According to r2SCAN, an O atom (neighbours Zn at 1.97 Å (which has 4 O), In at 2.07 Å (5 O), In at 2.09 Å (5 O); 2.4 Å from the defect) at an O vacancy (charge +1; the missing O was bonded to 2 In, 1 Ga and 1 Zn; nearest metals Ga at 1.5 Å, Zn at 2.0 Å, In at 2.1 Å, In at 2.6 Å and Zn at 3.3 Å) in amorphous InGaZnO$_4$ quenched at 3 K/ps (remark: a learned potential made the glass; this form is never the stable one in HSE06) has a l = 0 component of the spin population in the atom's PAW augmentation sphere of 0.004 electrons and a n$_p$↑ − n$_p$↓ within the atomic PAW sphere of 0.032 electrons. According to optB88-vdW//rev-vdW-DF2, acac adsorbed on Ir(211) (acac: acetylacetonate) (remark: the same calculation in rev-vdW-DF2 missed its lab check) has a reaction energy to form it from the gases CH$_4$, H$_2$O and H$_2$ of 3.09 eV. At the r2SCAN+rVV10 level, the reaction Si3H8(g) → Si2H5* + SiH3* (dissociative adsorption) at two top atoms that surface each other across a trough (bare Si and bare Si) on otherwise hydrogen-terminated Si(110) surface (in-plane supercell area 1.25 nm²) (remark: this method missed its lab check on barriers) shows an activation barrier relative to the adsorbed state of 0.43 eV, a transition state energy with respect to the isolated reactants of 0.08 eV, an E$_a$,rev of 2.59 eV and an energetic span δE, max(E$_j$ − E$_i$) with state j after state i of 0.43 eV. At the DD-PBE0 on HSE06 geometries level, the Ge$_\text{Hf}$ defect in zircon-type HfO$_4$Si (charge -1, spin 1/2, about C2v symmetry, nucleus: O with 1 Si at 1.62 Å, 1 Ge at 2.10 Å and 1 Hf at 2.12 Å, 2.1 Å from the atom with the most spin, mean of 2 alike) (remark: this charge is never the stable one) shows a ¹⁷O hyperfine coupling (A$_{xx}$ + A$_{yy}$ + A$_{zz}$)/3 of -14.7 MHz, an anisotropic part b of the ¹⁷O hyperfine interaction (A∥ = a$_{iso}$ + 2b) of -6.68 MHz, a quadrupolar coupling constant χ of oxygen-17 of 3.46 MHz and a net unpaired spin inside the atomic Voronoi polyhedron of 0.038 electrons. According to ωB97M-V//ωB97X-D3(BJ), the gas-phase dissociative electron attachment e⁻ + C2H2 → C2H⁻ + H (parent molecule: acetylene) (remark: not checked against measurements) has a thermochemical threshold E$_{th}$(0 K) of 2.67 eV. At the PBEsol level, rutile TiO2 with 5 Ge for Ti in 8 formula units (one quasi-random cell, stress-free, space group Immm) (remark: not checked against measurements) shows a lowest Γ-point optical phonon frequency (24-atom cell, no LO-TO splitting) of 61 1/cm and a frequency of the hardest optical Γ mode in the 24-atom cell with no LO-TO correction of 821 1/cm. At the ωB97M-V//PBE0-D3(BJ) level, the gas-phase reaction InF3(NH3) → InF3 + NH3 (remark: this method missed its lab check) shows an enthalpy of bond dissociation at 298 K of 138.0 kJ/mol, a reaction free energy at 298 K and 1 bar of 99 kJ/mol, a reaction free energy at 500 K and 1 bar of 72 kJ/mol and a reaction free energy at 700 K and 1 bar of 44 kJ/mol. At the RPBE//r2SCAN+rVV10 level, the reaction O-H* + NiCp2 → O-Ni(C5H5)* + CpH (first ligand exchange) on low-cristobalite SiO$_2$(101) with 4.9 single silanol groups per square nanometre (in-plane supercell area 1.63 nm²) (remark: not checked against measurements) shows an energy of adsorption before reaction, with negative values for bound states of 0.17 eV, an energy change on going from the separated reactants to the separated products of 0.69 eV and an overall reaction energy at the best site found, separated reactants to separated products of 0.49 eV.